DFT results

With DFT (r2SCAN), we obtain for boron hopping between interstitial positions in Ti₂CN (I4₁/amd) (at the top of the highest barrier on the 3D diffusion pathway, 1 N and 1 C neighboring B) (remark: rough, from a coarse k-mesh) a trace of the relaxation volume tensor of 10.7 Å³.

With RPBE, we obtain for the V_Ag-Zn_Ag associate in silver (most stable configuration on the diffusion path) (remark: a rival form or path lies close; the same calculation in PBEsol missed its lab check) a trace of the relaxation volume tensor of -8.4 Å³.

Calculations on the Liᵢ-N_O associate in zinc oxide (charge-state-specific ground-state geometry) with DFT (r2SCAN) (remark: not checked against measurements) yield a relaxation volume in charge state +1 with the Fermi level at the valence band maximum of 6.4 Å³, a relaxation volume in charge state +1 with the Fermi level at the conduction band minimum of 8.0 Å³, a biaxial strain coefficient of the formation energy ((001) plane, tensile strain positive) in charge state +1, Fermi energy at the valence-band maximum of -49 meV/%, a strain derivative of the defect formation energy for uniaxial stress along [100] (tensile strain positive), charge state +1, EF at the VBM, minimum over defect orientations of -31 meV/% and an upper limit over orientations of the formation energy vs. tensile strain slope, uniaxial stress along [100], charge +1, Fermi energy at the valence band edge of -4 meV/%.

Calculations on the Te_Si-Sn_Si associate in silicon (charge-state-specific ground-state geometry) with DD-r2SCAN yield a relaxation volume in charge state +1 with the Fermi level at the valence band maximum of 23.6 Å³, a relaxation volume in charge state +1 with the Fermi level at the conduction band minimum of 20.9 Å³, a biaxial strain coefficient of the formation energy ((001) plane, tensile strain positive) in charge state +1, Fermi energy at the valence-band maximum of -185 meV/%, a strain derivative of the defect formation energy for uniaxial stress along [110] (tensile strain positive), charge state +1, EF at the VBM, minimum over defect orientations of -105 meV/% and an upper limit over orientations of the formation energy vs. tensile strain slope, uniaxial stress along [110], charge +1, Fermi energy at the valence band edge of -68 meV/%.

Calculations on the Y_Hf-Ta_Hf associate in ferroelectric orthorhombic hafnium oxide (charge-state-specific ground-state geometry) with hybrid DFT (HSE06) (remark: not checked against measurements) yield a relaxation volume of the defect with charge 0 of 3.6 Å³, a dE_f/dε for biaxial strain in the (001) plane, tension positive, q = 0 of -68 meV/% and a dE_f/dε (uniaxial stress ∥ [100], tensile ε > 0, q = 0) of -24 meV/%.

Calculations on interstitial Cu in wurtzite BeO (P63mc) (in the lowest form on its migration path) with hybrid DFT (HSE06) (remark: a rival form or path lies close; not checked against measurements) yield a relaxation volume of the defect with charge 0 of 18.6 Å³.

Calculations on the V_Mg-Cd_Mg associate in magnesium oxide (most stable configuration on the diffusion path) with DFT (PBEsol) (remark: not checked against measurements) yield a relaxation volume in charge state -2 with the Fermi level at the valence band maximum of 12.4 Å³ and a relaxation volume in charge state -2 with the Fermi level at the conduction band minimum of -7.1 Å³.

Calculations on Al on Zn's site next to Na on Zn's site in zinc-blende ZnS (F-43m) (in its lowest form at each charge) with DD-r2SCAN (remark: not checked against measurements) yield a relaxation volume of the defect with charge 0 of 12.0 Å³, a minimum dE_f/dε over defect orientations for biaxial tensile strain in the (001) plane, charge state 0 of -56 meV/%, a biaxial strain coefficient of the defect formation energy ((001) plane, tensile positive), highest value over all orientations, charge state 0 of -44 meV/%, a strain derivative of the defect formation energy for uniaxial stress along [110] (tensile strain positive), charge state 0, minimum over defect orientations of -33 meV/% and a rate of change of the formation energy with uniaxial-stress tensile strain along [110], q = 0, highest value over orientations of -21 meV/%.